Calculated properties

r²SCAN gives LaHo3N4 (Pm-3m) a mean atomic volume of 15.5 Å³/atom.
MACE-MPA-0 (machine-learned potential) gives CaLaBi$_2$O$_6$ (Fm-3m, no. 225) a mean atomic volume of 16.9 Å³/atom.